At the r2SCAN meta-GGA level, a Rh atom occupying a Cu lattice site (RhCu) in B2 PdCu (1 in 16) shows a ΔE_sub of 1.13 eV.

According to SevenNet-0 (machine-learned potential), Hg substituting for Al (next to 6 Al and 6 Ti) in TiAl2 in I41/amd (1 in 16) has a ΔE_sub of 0.75 eV.

According to PET-OMAD-S (machine-learned potential), a Zr atom occupying a Sr lattice site (ZrSr) in Sr₂PdCu₃Sn₄ in C222, orthorhombic (1 in 6) has a ΔE_sub of 1.60 eV.

At the DFT (PBEsol) level, a S atom occupying a Cl lattice site (SCl) (6-fold site) in Cs₂ScCl₅ in P4/mmm, tetragonal (1 in 20) shows a ΔE_sub of 2.92 eV.

According to r2SCAN meta-GGA, a Zr atom occupying a Sc lattice site (ZrSc) in ScO₂ in C2/m, monoclinic (1 in 8) (remark: doubtful) has a ΔE_sub of 0.87 eV.

According to r2SCAN meta-GGA, a Mn atom occupying a Cu lattice site (MnCu) (site 1 of 2) in enargite-type Cu₃PS₄ (1 in 12) has a ΔE_sub of -0.01 eV.

According to HSE06 hybrid DFT, a Te atom occupying a Si lattice site (TeSi) in Cu₂HgSiS₄ in Pmn2₁, orthorhombic (1 in 4) has a ΔE_sub of 3.99 eV.

At the DFT (PBEsol) level, a Fe atom occupying a Co lattice site (FeCo) (next to 6 Co, 2 Ge and 3 Si) in Co₇Ge₃Si in P3m1, trigonal (1 in 21) shows a ΔE_sub of 0.26 eV.

According to SevenNet-l3i5 (machine-learned potential), a C atom occupying a N lattice site (CN) (next to 4 Sc and 2 Y) in ordered YSc₁.₅In₀.₅N₃ in P2/m, monoclinic (1 in 12) has a ΔE_sub of 3.06 eV.

According to r²SCAN+SOC, Se substituting for As in TaNb5AsP5 in P1 (1 in 4) (remark: doubtful: it includes the strain energy of another functional's geometry) has a ΔE_sub of -0.20 eV.

At the MS1 level, a Li atom occupying a Mg lattice site (LiMg) in cubic Mg₂Ge (1 in 32) (remark: doubtful: it includes the strain energy of another functional's geometry) shows a ΔE_sub of -0.07 eV.

According to WC, Zr substituting for Rh in RhSn2 in I4/mcm (1 in 8) (remark: doubtful: it includes the strain energy of another functional's geometry) has a ΔE_sub of 0.49 eV.

At the N12 level, a Mo atom occupying a Cr lattice site (MoCr) in BaCrO₄ in I4₁/a, tetragonal (1 in 10) (remark: doubtful: it includes the strain energy of another functional's geometry) shows a ΔE_sub of -1.30 eV.

According to PET-OMAD-S (machine-learned potential), a Ge atom occupying a Si lattice site (GeSi) (9-fold site) in MgRh₆Si₄ in P6̄m2, hexagonal (1 in 12) has a ΔE_sub of 0.96 eV.

At the PBEsol+D3(BJ) level, a Sr atom occupying a Ba lattice site (SrBa) in BaP₃ in P2₁/c, monoclinic (1 in 8) (remark: doubtful: it includes the strain energy of another functional's geometry) shows a ΔE_sub of 0.25 eV.

At the r2SCAN meta-GGA level, As substituting for P (site 3 of 3) in InAl2P3 in Cc (1 in 24) shows a ΔE_sub of 0.19 eV.

According to rMS-RPBEl, C substituting for N in Na3N in Pm-3m (1 in 8) (remark: doubtful: the cell isn't fully relaxed) has a ΔE_sub of 2.71 eV.

At the AM05 level, a Cs atom occupying a Ba lattice site (CsBa) (site 1 of 2) in BaTiO₃ in C222₁, orthorhombic (1 in 6) (remark: doubtful: it includes the strain energy of another functional's geometry) shows a ΔE_sub of 5.22 eV.

At the HSE06 hybrid DFT level, Sn substituting for Ga in Ta4ZnGaC2 in P-6m2 (1 in 4) (remark: doubtful) shows a ΔE_sub of 0.82 eV.

At the HSE06 hybrid DFT level, a Ni atom occupying a Cu lattice site (NiCu) in Ti₅Cu in Cmmm, orthorhombic (1 in 6) shows a ΔE_sub of -0.48 eV.

At the GAM level, a Na atom occupying a Mo lattice site (NaMo) in TaMoN in P4/nmm, tetragonal (1 in 8) shows a ΔE_sub of 4.78 eV.

At the MACE-MPA-0 (machine-learned potential) level, Si substituting for C (site 1 of 3) in Ti4MoC5 in R-3m (1 in 20) shows a ΔE_sub of 3.11 eV.

At the r2SCAN meta-GGA level, Mg substituting for Mn in Mn2Fe2Co in I4/mmm (1 in 10) (remark: doubtful) shows a ΔE_sub of -0.98 eV.

According to GAM, an Al atom occupying a Si lattice site (AlSi) in Sc₃SiC in Pm3̄m, cubic (1 in 7) (remark: doubtful: it includes the strain energy of another functional's geometry) has a ΔE_sub of -0.06 eV.